Relaxed structures from a DFT study of these cases:
- an O vacancy with added 2 H near the interface of Si4O5N2 on Si(001)
- an O vacancy near the interface of Si4O5N2 on Si(001)

They can include metastable forms and reference structures, such as a clean host or a free molecule. Learned potentials proposed many of the starting structures, and made any amorphous part.

A periodic cell (H8N22O53Si154), relaxed in r2SCAN:
237
Lattice="11.5491 0 0 0 11.5491 0 -0.5436 -0.5228 28.8671" pbc="T T T"
O 10.894 7.355 0.146
O 0.383 11.344 0.336
O 3.293 11.308 0.336
Si 9.29 3.852 0.526
O 5.135 6.033 0.577
Si 4.572 7.552 0.625
Si 4.939 11.262 0.623
Si 10.292 11.356 0.59
Si 5.171 3.294 0.817
Si 2.225 3.613 0.765
Si 9.453 7.466 0.995
Si 2.283 7.594 1.034
Si 1.842 11.354 1.142
Si 9.574 1.79 1.793
O 5.604 8.09 1.766
Si 5.476 5.246 2.02
Si 9.56 9.549 2.04
Si 5.488 1.466 2.123
Si 1.833 5.559 2.101
Si 9.4 5.515 2.199
Si 1.863 1.823 2.266
Si 5.553 9.662 2.27
Si 1.823 9.421 2.397
Si 7.595 1.711 3.247
Si 11.359 1.842 3.41
Si 11.407 5.548 3.439
Si 7.409 5.589 3.396
Si 7.611 9.631 3.42
Si 3.695 5.568 3.541
Si 3.722 1.699 3.648
Si 11.358 9.419 3.556
Si 3.713 9.541 3.734
Si 7.508 3.632 4.718
Si 7.507 7.579 4.712
Si 7.592 -0.073 4.819
Si 11.37 7.465 4.843
Si 11.373 11.43 4.788
Si 3.721 3.667 4.918
Si 11.382 3.68 4.856
Si 3.727 7.505 4.9
Si 3.668 11.416 5.056
Si 9.414 7.501 6.148
Si 5.666 3.641 6.211
Si 1.757 3.651 6.222
Si 9.42 3.672 6.158
Si 1.756 7.497 6.201
Si 5.664 7.525 6.206
Si 1.685 11.403 6.245
Si 5.678 11.398 6.229
Si 9.487 11.417 6.194
Si 9.426 5.591 7.544
Si 1.723 9.445 7.532
Si 9.454 9.45 7.511
Si 1.738 1.749 7.598
Si 5.644 1.739 7.592
Si 9.465 1.765 7.568
Si 1.759 5.581 7.575
Si 5.664 5.581 7.556
Si 5.642 9.454 7.56
Si -0.168 1.74 8.947
Si 3.692 1.715 8.904
Si 7.551 1.723 8.944
Si 3.709 5.565 8.908
Si 11.368 5.583 8.92
Si 11.372 9.446 8.898
Si 3.664 9.458 8.864
Si 7.556 9.454 8.918
Si 7.544 5.581 8.954
Si 3.672 7.534 10.215
Si -0.16 3.647 10.291
Si 3.69 3.614 10.268
Si 7.536 3.635 10.286
Si -0.155 7.539 10.257
Si 7.543 7.536 10.273
Si -0.158 11.349 10.301
Si 3.672 11.35 10.269
Si 7.539 11.354 10.321
Si 5.572 -0.194 11.65
Si 1.774 3.589 11.645
Si 5.605 3.621 11.632
Si 9.458 3.581 11.62
Si 1.778 7.497 11.623
Si 9.481 7.543 11.609
Si 5.578 7.599 11.577
Si 1.78 -0.209 11.674
Si 9.476 -0.203 11.673
Si 5.543 5.641 12.825
Si 9.515 5.553 12.832
Si 1.783 5.531 12.946
Si 5.576 1.703 13.038
Si 1.849 9.403 13.027
Si 9.469 9.43 13.038
Si 1.727 1.688 13.09
Si 9.463 1.697 13.066
Si 5.58 9.464 13.056
Si 7.53 5.681 14
Si -0.174 5.363 14.24
Si 3.715 5.644 14.301
Si -0.097 9.323 14.313
Si 7.51 1.632 14.398
Si 3.669 1.78 14.442
Si 7.517 9.511 14.403
Si -0.206 1.587 14.505
Si 3.716 9.449 14.531
Si 7.37 3.787 15.285
Si -0.077 7.305 15.486
Si 7.528 7.47 15.512
Si 3.644 3.785 15.742
Si -0.21 3.554 15.846
Si -0.222 11.092 15.82
Si 3.685 -0.103 15.851
Si 3.748 7.453 15.86
Si 7.56 -0.232 15.976
Si 9.137 3.892 16.721
Si 9.503 7.079 16.68
Si 5.669 4.41 16.788
H 1.579 1.673 16.933
Si 5.798 6.767 16.912
Si 1.705 6.899 16.95
Si 1.669 0.181 17.057
Si 1.753 4.382 17.07
Si 5.575 -0.054 17.299
N 9.328 5.455 17.396
Si 9.519 10.931 17.395
O 8.406 2.762 17.779
H 9.388 1.555 18.055
O 9.935 0.756 18.195
O 1.404 7.905 18.232
O 5.354 10.111 18.206
O 6.131 3.946 18.338
N 9.753 7.719 18.292
N 5.746 1.337 18.428
O 2.101 3.732 18.546
O 6.314 6.97 18.459
Si 6.985 2.594 18.61
Si 9.733 6.111 18.911
Si 9.358 9.127 19.169
Si 1.885 0.064 19.407
H 10.442 2.608 19.436
O 11.171 5.574 19.44
N 3.611 -0.021 19.614
O 3.426 8.738 19.602
Si 4.444 10.001 19.568
Si 1.813 8.47 19.695
Si 4.636 1.37 19.803
Si 7.181 7.16 19.817
N 7.798 8.785 19.859
N 1.203 1.603 20.094
O 7.553 2.332 20.096
Si 2.072 3.148 20.059
N 8.524 6.027 20.097
N 1.218 10.095 20.054
Si 11.059 1.722 20.424
O 10.321 9.238 20.544
N 3.636 2.63 20.589
O 10.62 0.186 20.689
O 1.35 7.217 20.7
O 7.656 -0.259 20.802
Si 0.471 5.8 20.814
O 5.452 9.798 20.814
O 1.405 4.42 20.939
H 6.199 6.992 20.891
Si 7.066 9.799 21.015
Si -0.156 10.367 21.058
Si 7.164 1.227 21.242
N 5.482 1.215 21.346
Si 9.02 5.694 21.706
O 10.623 2.475 21.81
N 10.755 5.929 22.017
H 3.043 0.576 22.075
Si 4 1.684 22.085
O 8.636 4.194 22.183
O 8.056 1.679 22.503
O 7.371 9.276 22.53
Si 9.258 2.77 22.628
O 8.075 6.705 22.55
O 0.405 10.514 22.594
O 5.617 7.501 23.334
Si 7.215 7.852 23.285
O 4.003 2.115 23.659
Si 10.946 6.227 23.709
H 1.157 4.707 23.774
O 10.787 7.812 24.054
Si 0.883 11.02 24.092
O 9.678 2.719 24.168
O 2.376 0.112 24.321
H 7.055 4.421 24.342
N 0.838 5.508 24.305
O 3.198 8.164 24.289
O 9.626 5.611 24.444
O -0.149 0.656 24.495
Si 4.674 7.573 24.652
Si 3.528 1.116 24.902
N 7.798 7.804 24.899
N 0.831 9.596 25.058
Si 10.425 1.737 25.194
N 7.084 5.009 25.163
O 4.576 6.087 25.343
Si 8.358 6.147 25.303
Si 10.878 8.828 25.324
O 4.82 0.278 25.423
Si 2.154 8.599 25.478
O 9.743 9.967 25.453
N 5.333 8.673 25.797
O 9.298 0.95 26.041
Si 1.324 5.624 25.96
Si 7.012 8.878 26.017
N 7.238 10.605 26.025
O 2.996 2.038 26.122
O -0.286 2.742 26.122
Si 5.703 5.203 26.153
O 1.762 7.17 26.154
O 2.45 4.557 26.433
Si 8.869 10.985 26.383
Si 5.876 -0.045 26.638
O 2.917 9.461 26.603
O 10.874 7.982 26.7
N 5.065 3.735 26.792
N 8.846 6.233 26.926
Si 3.373 3.356 27.024
N -0.014 5.326 27.013
Si 4.398 9.144 27.147
O 6.431 1.344 27.265
Si -0.376 3.693 27.416
O 6.265 6.082 27.41
Si 10.436 6.584 27.408
O 7.394 8.425 27.537
Si 6.036 2.791 27.915
Si 7.597 6.848 27.938
N 5.063 10.565 27.872
O 9.127 10.757 27.965
O 9.778 3.641 28.188
O 4.29 7.913 28.176
O 0.617 2.963 28.435
O 7.373 3.467 28.516
H 1.208 7.275 28.543
N 3.158 3.017 28.734

A periodic cell (H8N22O53Si154, charge +4), relaxed in r2SCAN:
237
Lattice="11.5491 0 0 0 11.5491 0 -0.5436 -0.5228 28.8671" pbc="T T T"
O 10.909 7.296 0.177
O 0.392 11.355 0.341
O 3.306 11.339 0.376
Si 10.293 11.431 0.497
Si 2.183 3.556 0.643
Si 9.289 3.852 0.552
O 5.158 6.026 0.609
Si 4.953 11.282 0.62
Si 4.585 7.541 0.652
Si 5.186 3.28 0.808
Si 9.461 7.451 1.001
Si 2.28 7.585 1.006
Si 1.84 11.359 1.139
Si 9.555 1.803 1.824
O 5.576 8.093 1.828
Si 5.478 5.237 2.044
Si 1.792 5.529 2.04
Si 9.538 9.582 1.97
Si 5.5 1.478 2.165
Si 9.384 5.519 2.231
Si 1.828 1.846 2.266
Si 5.544 9.666 2.314
Si 1.812 9.4 2.396
Si 7.596 1.727 3.279
Si 11.344 1.868 3.419
Si 7.401 5.597 3.419
Si 11.403 5.556 3.426
Si 7.622 9.662 3.411
Si 3.649 5.544 3.505
Si 11.325 9.474 3.511
Si 3.701 1.726 3.635
Si 3.677 9.563 3.745
Si 7.505 3.657 4.749
Si 7.508 7.609 4.707
Si 7.595 -0.059 4.838
Si 11.368 7.501 4.811
Si 11.369 11.452 4.798
Si 3.704 3.687 4.936
Si 11.381 3.714 4.875
Si 3.711 7.498 4.88
Si 3.655 11.438 5.066
Si 9.415 7.541 6.13
Si 9.484 -0.095 6.205
Si 1.751 3.687 6.242
Si 5.655 3.674 6.222
Si 9.423 3.705 6.169
Si 1.743 7.541 6.182
Si 5.654 7.559 6.183
Si 5.671 11.434 6.231
Si 1.672 -0.106 6.259
Si 9.437 5.637 7.534
Si 1.734 9.478 7.536
Si 9.464 9.482 7.505
Si 1.74 1.788 7.618
Si 5.636 1.774 7.601
Si 9.471 1.803 7.576
Si 1.758 5.633 7.577
Si 5.652 5.631 7.553
Si 5.634 9.484 7.551
Si 3.694 1.764 8.924
Si 7.552 1.768 8.939
Si 3.71 5.644 8.918
Si 7.55 5.64 8.935
Si 11.366 5.643 8.919
Si 3.671 9.5 8.872
Si 7.557 9.496 8.901
Si 11.372 9.492 8.897
Si 11.378 1.788 8.957
Si -0.15 -0.153 10.3
Si 3.681 -0.158 10.276
Si 7.547 -0.151 10.305
Si -0.154 3.707 10.285
Si 3.699 3.689 10.26
Si 7.539 3.694 10.263
Si -0.151 7.593 10.262
Si 3.68 7.604 10.256
Si 7.555 7.587 10.263
Si 5.591 -0.151 11.646
Si 1.786 3.674 11.632
Si 5.622 3.7 11.621
Si 9.455 3.659 11.604
Si 9.482 7.617 11.617
Si 5.615 7.658 11.598
Si 1.783 -0.161 11.675
Si 9.477 -0.146 11.665
Si 1.761 7.577 11.652
Si 9.502 5.625 12.831
Si 5.575 5.701 12.849
Si 1.769 1.763 13.044
Si 5.59 1.768 12.999
Si 9.463 1.77 13.036
Si 1.787 5.605 12.952
Si 1.816 9.483 13.075
Si 5.639 9.527 13.078
Si 9.465 9.509 13.057
Si 7.554 5.783 14.059
Si -0.187 5.485 14.234
Si 3.726 5.688 14.299
Si -0.168 1.728 14.422
Si 7.508 1.721 14.376
Si 3.701 1.822 14.415
Si -0.15 9.444 14.396
Si 3.743 9.447 14.488
Si 7.57 9.619 14.491
Si 7.355 3.847 15.296
Si -0.102 7.399 15.53
Si 7.561 7.568 15.597
Si 3.656 3.812 15.726
Si -0.205 -0.198 15.817
Si 3.794 -0.117 15.757
Si -0.18 3.639 15.802
Si 3.772 7.49 15.859
Si 7.61 -0.029 16.046
Si 9.167 3.977 16.661
Si 5.654 4.478 16.78
Si 9.521 7.152 16.797
Si 1.795 0.105 16.93
Si 1.722 6.908 16.902
Si 1.769 4.434 17.032
Si 5.808 6.83 16.953
H 1.814 1.609 17.061
Si 5.574 -0.06 17.318
N 9.318 5.483 17.413
Si 9.648 -0.031 17.522
O 8.382 2.765 17.889
O 1.397 7.797 18.244
O 5.367 10.105 18.227
H 9.043 2.139 18.313
O 6.099 3.977 18.331
N 5.588 1.347 18.433
N 9.798 7.673 18.444
O 2.037 3.793 18.544
O 6.292 6.993 18.511
H 0.885 1.807 18.592
O 9.531 10.278 18.554
Si 6.804 2.583 18.665
Si 9.71 6.041 18.968
Si 1.864 -0.23 19.241
O 11.133 5.448 19.475
Si 9.39 8.946 19.48
N 3.535 -0.151 19.611
N 0.907 1.592 19.599
O 3.432 8.63 19.575
Si 4.445 9.898 19.574
Si 1.828 8.316 19.702
Si 4.478 1.288 19.808
Si 10.665 1.31 19.938
Si 7.13 7.071 19.904
Si 1.947 3.171 20.027
N 7.795 8.678 20.034
N 1.178 9.931 20.033
O 7.378 2.28 20.121
N 8.482 5.935 20.125
N 3.401 2.481 20.584
O 1.353 7.095 20.715
O 7.546 -0.295 20.844
O 10.361 9.042 20.823
O 5.412 9.706 20.842
O 10.703 0.016 20.874
O 10.054 2.478 20.884
Si 0.41 5.727 20.855
H 6.124 6.839 20.938
O 1.314 4.324 21.004
Si 7.017 9.741 21.113
Si -0.075 10.176 21.2
N 5.311 1.156 21.344
Si 6.998 1.169 21.286
Si 8.989 5.661 21.749
N 10.722 5.876 22.048
H 2.841 0.504 22.096
Si 3.827 1.588 22.11
O 8.583 4.168 22.22
Si 9.194 2.685 22.296
O 7.928 1.677 22.496
O 8.073 6.716 22.553
O 7.32 9.284 22.639
O 0.578 10.386 22.662
Si 7.214 7.824 23.349
O 5.627 7.448 23.376
O 10.159 2.452 23.55
O 3.918 2.042 23.66
Si 10.941 6.169 23.746
H 1.18 4.674 23.788
O 10.784 7.753 24.084
Si 1.008 10.895 24.181
N 0.846 5.469 24.319
O 3.213 8.114 24.347
O 2.516 -0.071 24.387
H 7.049 4.384 24.351
O 9.619 5.534 24.46
O 0.047 0.569 24.599
Si 4.69 7.53 24.697
Si 3.57 1.037 24.945
Si 10.483 1.68 24.938
N 7.824 7.751 24.944
N 0.862 9.494 25.135
N 7.089 4.958 25.182
Si 8.367 6.085 25.336
O 4.915 0.286 25.434
O 4.58 6.046 25.384
Si 10.889 8.764 25.357
O 9.778 9.93 25.432
O 9.205 0.94 25.599
Si 2.183 8.516 25.555
N 5.367 8.638 25.832
O 11.013 2.802 25.96
Si 1.337 5.563 25.974
N 7.27 10.563 26.039
Si 7.05 8.841 26.054
O 3.013 1.952 26.154
Si 5.712 5.163 26.173
O 1.794 7.09 26.226
Si 8.896 11.033 26.24
O 2.46 4.478 26.408
Si 5.937 -0.066 26.66
O 10.863 7.927 26.736
O 2.94 9.397 26.673
N 5.08 3.684 26.798
Si 3.39 3.297 27.01
N -0.006 5.265 27.021
N 8.856 6.155 26.961
Si 4.439 9.119 27.175
O 6.5 1.312 27.309
Si -0.406 3.624 27.337
O 6.272 6.046 27.43
Si 10.446 6.52 27.434
O 7.441 8.392 27.574
O 9.236 11.036 27.837
Si 6.073 2.766 27.914
N 5.089 10.559 27.892
Si 7.609 6.803 27.954
O 0.702 2.833 28.207
O 4.365 7.913 28.234
O 9.868 3.577 28.3
O 7.404 3.473 28.502
H 1.204 7.316 28.526
N 3.178 2.988 28.74

A periodic cell (H8N22O53Si154, charge +4), relaxed in r2SCAN:
237
Lattice="11.5491 0 0 0 11.5491 0 -0.5436 -0.5228 28.8671" pbc="T T T"
O 10.912 7.325 0.168
O 0.397 11.353 0.347
O 3.31 11.334 0.37
Si 10.3 11.41 0.529
Si 9.294 3.857 0.555
O 5.155 6.027 0.6
Si 4.585 7.544 0.643
Si 4.957 11.28 0.624
Si 2.22 3.57 0.688
Si 5.203 3.283 0.811
Si 9.467 7.455 1.003
Si 2.284 7.586 1.013
Si 1.848 11.357 1.143
Si 9.561 1.8 1.818
O 5.593 8.096 1.803
Si 5.485 5.242 2.038
Si 9.541 9.574 1.991
Si 1.81 5.537 2.062
Si 5.506 1.476 2.158
Si 9.39 5.521 2.23
Si 1.843 1.839 2.275
Si 5.548 9.664 2.306
Si 1.815 9.402 2.398
Si 7.602 1.719 3.273
Si 11.349 1.859 3.415
Si 11.407 5.549 3.428
Si 7.405 5.596 3.415
Si 7.619 9.655 3.417
Si 3.667 5.545 3.513
Si 11.332 9.459 3.521
Si 3.713 1.712 3.639
Si 3.686 9.551 3.741
Si 7.504 3.648 4.738
Si 7.505 7.602 4.708
Si 7.593 -0.065 4.835
Si 11.365 7.49 4.816
Si 11.365 11.444 4.794
Si 3.706 3.677 4.93
Si 11.376 3.702 4.869
Si 3.714 7.495 4.885
Si 3.658 11.425 5.064
Si 9.41 7.525 6.13
Si 9.481 -0.111 6.202
Si 1.747 3.668 6.227
Si 5.656 3.655 6.211
Si 9.417 3.691 6.163
Si 1.741 7.524 6.178
Si 5.653 7.544 6.185
Si 1.67 11.427 6.249
Si 5.671 11.417 6.228
Si 5.644 5.608 7.54
Si 9.423 5.619 7.529
Si 1.722 9.463 7.525
Si 5.625 9.469 7.547
Si 9.453 9.468 7.502
Si 1.729 1.772 7.604
Si 5.628 1.759 7.592
Si 9.46 1.789 7.57
Si 1.745 5.611 7.56
Si 3.681 1.743 8.906
Si 7.541 1.747 8.932
Si 11.369 1.767 8.945
Si 3.695 5.608 8.89
Si 7.535 5.615 8.929
Si 11.357 5.618 8.905
Si 3.656 9.479 8.857
Si 7.545 9.474 8.896
Si 11.362 9.47 8.887
Si 3.673 3.663 10.243
Si -0.163 7.566 10.245
Si 3.657 7.564 10.212
Si -0.164 -0.175 10.286
Si 3.66 -0.176 10.257
Si 7.525 -0.173 10.296
Si -0.168 3.685 10.273
Si 7.519 3.67 10.257
Si 7.528 7.562 10.253
Si 5.562 -0.17 11.629
Si 9.461 -0.175 11.645
Si 1.765 3.641 11.628
Si 9.443 3.63 11.591
Si 5.59 3.678 11.602
Si 1.761 7.53 11.62
Si 5.569 7.627 11.567
Si 9.465 7.573 11.589
Si 1.768 -0.184 11.662
Si 9.487 5.593 12.822
Si 5.537 5.679 12.824
Si 1.764 5.572 12.945
Si 1.737 1.731 13.048
Si 9.446 1.738 13.017
Si 5.544 1.751 12.98
Si 1.827 9.435 13.024
Si 5.569 9.494 13.039
Si 9.447 9.465 13.013
Si 7.519 5.74 14.022
Si -0.206 5.413 14.232
Si 7.475 1.734 14.322
Si 3.704 5.667 14.292
Si -0.133 9.347 14.304
Si -0.206 1.685 14.436
Si 3.666 1.811 14.421
Si 7.508 9.543 14.39
Si 3.704 9.454 14.512
Si 7.348 3.84 15.297
Si -0.106 7.344 15.501
Si 7.513 7.527 15.552
Si 3.638 3.803 15.728
Si -0.164 11.195 15.73
Si 3.707 -0.095 15.812
Si -0.244 3.602 15.829
Si 7.484 -0.114 15.868
Si 3.745 7.471 15.853
Si 9.103 3.902 16.75
Si 9.489 7.121 16.725
Si 5.642 4.436 16.808
Si 5.781 6.792 16.94
Si 1.702 6.886 16.913
Si 1.699 0.196 17.012
H 1.607 1.69 17.013
Si 1.735 4.386 17.03
Si 9.512 -0.137 17.108
Si 5.562 -0.038 17.299
N 9.311 5.485 17.398
O 8.395 2.818 17.836
H 9.811 1.073 17.911
O 1.39 7.842 18.225
O 5.392 10.123 18.219
N 5.715 1.344 18.422
O 6.08 3.955 18.361
N 9.775 7.727 18.373
O 2.043 3.721 18.523
O 6.293 6.998 18.493
Si 6.964 2.617 18.609
O 9.267 10.422 18.659
Si 9.721 6.068 18.928
Si 1.876 -0.062 19.334
H 8.759 11.002 19.284
O 11.156 5.52 19.449
Si 9.336 8.885 19.487
N 3.58 -0.073 19.592
O 3.43 8.694 19.562
Si 4.447 9.959 19.553
Si 1.831 8.38 19.674
Si 4.589 1.34 19.778
Si 7.103 7.035 19.895
N 1.131 1.569 20.021
Si 2.051 3.166 20.028
N 1.187 10.006 20.032
O 7.496 2.297 20.105
N 8.514 5.969 20.112
N 7.761 8.652 20.061
N 3.569 2.574 20.568
Si -0.366 1.472 20.681
O 1.352 7.159 20.701
O 7.621 -0.303 20.764
Si 0.447 5.759 20.826
O 10.35 9.072 20.774
O 5.408 9.755 20.835
O 10.622 0.022 20.899
H 6.108 6.763 20.93
O 1.37 4.363 20.958
Si 7 9.756 21.114
Si 7.083 1.192 21.232
O 10.236 2.614 21.18
Si -0.063 10.172 21.189
N 5.41 1.149 21.328
Si 9.008 5.712 21.741
N 10.747 5.883 22.034
H 2.934 0.569 22.063
Si 3.939 1.637 22.082
O 8.522 4.239 22.247
O 7.983 1.661 22.49
Si 9.146 2.785 22.458
O 8.107 6.799 22.523
O 7.315 9.342 22.646
O 0.564 10.423 22.65
Si 7.228 7.871 23.349
O 5.644 7.476 23.368
O 3.999 2.066 23.646
Si 10.961 6.195 23.734
O 10.039 2.584 23.753
H 1.249 4.745 23.763
O 10.808 7.786 24.057
Si 1.001 10.938 24.175
H 7.016 4.476 24.3
N 0.854 5.489 24.324
O 3.22 8.134 24.333
O 2.496 0.002 24.359
O 9.626 5.579 24.442
O 0.001 0.611 24.516
Si 4.698 7.547 24.687
Si 3.591 1.075 24.924
N 7.838 7.783 24.939
Si 10.482 1.704 25.038
N 0.867 9.533 25.122
N 7.097 4.986 25.169
Si 8.374 6.114 25.331
Si 10.896 8.789 25.341
O 4.905 0.285 25.435
O 4.59 6.058 25.364
O 9.785 9.954 25.427
Si 2.191 8.545 25.541
O 9.233 0.952 25.722
N 5.369 8.647 25.829
O -0.441 2.777 26.04
Si 1.348 5.589 25.981
N 7.27 10.575 26.039
O 3.025 1.994 26.127
Si 7.048 8.855 26.058
Si 5.719 5.181 26.167
O 1.8 7.123 26.216
Si 8.897 11.019 26.283
O 2.472 4.511 26.426
Si 5.932 -0.057 26.662
O 10.87 7.942 26.712
O 2.947 9.431 26.651
N 5.091 3.703 26.796
Si 3.401 3.32 27.015
N 0.004 5.29 27.024
N 8.862 6.176 26.953
Si 4.437 9.13 27.172
O 6.496 1.323 27.299
Si -0.376 3.655 27.386
O 6.279 6.06 27.425
Si 10.451 6.543 27.429
O 7.441 8.402 27.575
Si 6.08 2.777 27.913
N 5.094 10.562 27.893
O 9.22 10.959 27.873
Si 7.614 6.814 27.956
O 4.341 7.912 28.215
O 0.705 2.872 28.28
O 9.867 3.617 28.3
O 7.416 3.478 28.493
H 1.209 7.305 28.531
N 3.193 2.992 28.74

A periodic cell (H8N22O53Si154, charge +4), relaxed in r2SCAN:
237
Lattice="11.5491 0 0 0 11.5491 0 -0.5436 -0.5228 28.8671" pbc="T T T"
O 10.932 7.305 0.159
O 0.408 11.353 0.329
O 3.317 11.334 0.362
Si 9.309 3.846 0.531
Si 10.31 11.433 0.484
Si 2.191 3.554 0.639
O 5.166 6.025 0.597
Si 4.595 7.541 0.64
Si 4.964 11.278 0.613
Si 5.191 3.278 0.806
Si 9.487 7.452 0.995
Si 2.292 7.584 1.002
Si 1.854 11.356 1.132
Si 9.567 1.802 1.813
O 5.592 8.093 1.81
Si 5.489 5.237 2.034
Si 1.806 5.527 2.036
Si 9.551 9.584 1.961
Si 5.507 1.475 2.158
Si 9.408 5.513 2.214
Si 1.839 1.843 2.26
Si 5.554 9.664 2.305
Si 1.822 9.4 2.391
Si 7.604 1.725 3.272
Si 11.353 1.866 3.414
Si 7.417 5.593 3.404
Si 11.416 5.554 3.424
Si 7.632 9.659 3.405
Si 3.663 5.543 3.501
Si 11.335 9.472 3.508
Si 3.709 1.724 3.633
Si 3.688 9.558 3.74
Si 7.511 3.656 4.744
Si 7.516 7.604 4.701
Si 7.599 -0.062 4.833
Si 11.373 7.5 4.809
Si 11.373 11.45 4.796
Si 3.71 3.686 4.934
Si 11.387 3.711 4.873
Si 3.717 7.496 4.88
Si 3.66 11.434 5.062
Si 9.42 7.538 6.13
Si 9.487 -0.097 6.204
Si 1.756 3.686 6.242
Si 5.66 3.674 6.222
Si 9.427 3.705 6.168
Si 1.747 7.54 6.183
Si 5.659 7.555 6.183
Si 5.675 11.432 6.23
Si 1.675 -0.107 6.257
Si 9.438 5.636 7.537
Si 1.733 9.478 7.536
Si 9.464 9.481 7.506
Si 1.739 1.786 7.619
Si 5.636 1.773 7.602
Si 9.47 1.802 7.577
Si 1.759 5.633 7.581
Si 5.652 5.629 7.558
Si 5.633 9.482 7.552
Si 3.692 1.763 8.927
Si 7.552 1.766 8.942
Si 3.707 5.644 8.927
Si 7.551 5.641 8.941
Si 11.367 5.642 8.925
Si 3.667 9.503 8.874
Si 7.556 9.495 8.903
Si 11.371 9.493 8.899
Si 11.376 1.787 8.96
Si -0.155 -0.153 10.306
Si 3.675 -0.157 10.284
Si 7.543 -0.153 10.309
Si -0.158 3.705 10.292
Si 3.688 3.685 10.269
Si 7.537 3.692 10.266
Si -0.153 7.595 10.267
Si 3.672 7.61 10.262
Si 7.549 7.589 10.27
Si 5.616 3.703 11.62
Si 9.452 3.658 11.614
Si 9.479 7.621 11.622
Si 5.607 7.672 11.605
Si 1.775 -0.159 11.687
Si 5.587 -0.146 11.653
Si 9.472 -0.144 11.673
Si 1.775 3.664 11.65
Si 1.755 7.576 11.665
Si 9.493 5.63 12.835
Si 5.556 5.708 12.84
Si 5.585 1.774 13.003
Si 9.454 1.768 13.049
Si 1.768 5.6 12.963
Si 1.751 1.753 13.076
Si 1.811 9.486 13.088
Si 5.639 9.542 13.097
Si 9.463 9.511 13.067
Si 7.532 5.799 14.044
Si -0.205 5.46 14.248
Si 3.714 5.674 14.3
Si 3.702 1.823 14.424
Si 7.498 1.756 14.385
Si -0.155 9.44 14.414
Si -0.196 1.723 14.465
Si 3.737 9.457 14.505
Si 7.579 9.649 14.514
Si 7.353 3.886 15.295
Si -0.112 7.386 15.531
Si 7.527 7.58 15.588
Si 3.645 3.807 15.739
Si 3.801 -0.107 15.78
Si -0.249 3.64 15.838
Si -0.216 -0.227 15.875
Si 3.758 7.481 15.853
Si 7.645 0.02 16.068
Si 9.09 3.916 16.761
Si 5.645 4.46 16.804
Si 9.488 7.138 16.76
Si 1.797 0.203 16.932
Si 1.717 6.854 16.885
H 1.77 1.702 17.004
Si 1.734 4.372 17.041
Si 5.786 6.811 16.951
Si 5.6 -0.035 17.334
N 9.301 5.496 17.416
Si 9.691 0.227 17.607
O 8.377 2.789 17.822
O 1.432 7.777 18.245
O 5.372 10.133 18.273
N 5.651 1.363 18.433
O 6.083 3.971 18.354
N 9.783 7.732 18.417
O 2.006 3.746 18.546
O 6.265 6.992 18.519
Si 6.93 2.612 18.603
O 9.174 10.405 18.782
Si 9.716 6.061 18.949
H 0.409 9.807 19.067
Si 1.879 0.055 19.241
H 8.574 10.896 19.425
O 11.153 5.51 19.45
Si 9.293 8.853 19.549
N 3.538 -0.093 19.641
Si 4.429 9.965 19.604
Si 1.882 8.225 19.703
O 3.423 8.681 19.675
Si 4.542 1.346 19.799
Si 10.819 1.323 19.929
N 1.011 1.508 19.853
Si 7.076 6.986 19.922
N 1.051 9.94 19.861
Si 1.923 3.066 20.013
O 7.436 2.279 20.094
N 8.5 5.943 20.118
N 7.721 8.606 20.113
N 3.462 2.517 20.574
O 1.388 7.061 20.737
O 7.552 -0.338 20.752
O 10.598 -0.013 20.838
O 10.122 2.486 20.823
Si 0.425 5.673 20.848
O 10.345 9.02 20.823
H 6.081 6.684 20.948
O 5.369 9.743 20.898
O 1.293 4.268 20.976
Si 7.047 1.178 21.232
Si 6.963 9.721 21.155
Si -0.141 10.2 21.215
N 5.37 1.164 21.34
Si 9.004 5.645 21.741
N 10.735 5.861 22.035
H 2.907 0.52 22.093
Si 3.877 1.615 22.092
Si 9.255 2.667 22.231
O 8.605 4.141 22.183
O 8.028 1.606 22.433
O 8.089 6.716 22.539
O 0.677 10.382 22.575
O 7.321 9.303 22.674
O 5.65 7.439 23.367
Si 7.236 7.816 23.357
O 10.201 2.463 23.51
O 3.963 2.057 23.651
Si 10.954 6.159 23.732
H 1.177 4.654 23.778
O 10.795 7.749 24.052
Si 1.053 10.894 24.145
N 0.86 5.462 24.301
O 3.238 8.106 24.323
O 2.547 -0.063 24.366
H 7.073 4.363 24.36
O 9.629 5.531 24.446
O 0.053 0.544 24.512
Si 4.713 7.524 24.69
Si 3.606 1.049 24.927
Si 10.514 1.676 24.893
N 7.846 7.746 24.945
N 0.884 9.485 25.078
N 7.104 4.954 25.178
Si 8.383 6.076 25.336
Si 10.907 8.76 25.328
O 4.942 0.289 25.423
O 4.6 6.043 25.378
O 9.801 9.929 25.41
Si 2.203 8.507 25.527
O 9.239 0.936 25.563
N 5.386 8.637 25.821
O -0.48 2.777 25.927
Si 1.351 5.555 25.958
N 7.293 10.564 26.032
O 3.034 1.951 26.139
Si 7.068 8.842 26.052
Si 5.728 5.159 26.172
O 1.807 7.086 26.199
Si 8.921 11.036 26.222
O 2.476 4.474 26.394
O 2.951 9.396 26.643
Si 5.957 -0.065 26.656
O 10.887 7.918 26.703
N 5.094 3.682 26.795
Si 3.404 3.294 27.003
N 0.004 5.254 27
N 8.874 6.154 26.956
Si 4.448 9.12 27.162
O 6.518 1.312 27.307
Si -0.392 3.607 27.309
O 6.291 6.048 27.423
Si 10.467 6.517 27.42
O 7.46 8.392 27.57
O 9.267 11.043 27.815
Si 6.082 2.763 27.917
N 5.1 10.557 27.879
Si 7.628 6.802 27.953
O 0.706 2.833 28.204
O 9.857 3.54 28.236
O 4.364 7.91 28.215
O 7.404 3.48 28.511
H 1.221 7.308 28.518
N 3.185 2.985 28.73
